Computed values

With DFT (r2SCAN), we obtain for an In atom (bonded to 6 O at 2.11 to 2.33 Å) in InGaZnO$_4$ with an amorphous structure (sample 4, generated by quenching, no defect introduced) (remark: such values missed their lab check, which had only other elements; a learned potential made the glass) a QCC C_Q for In-115 of -152 MHz and a quadrupolar asymmetry parameter η$_Q$ of 0.71.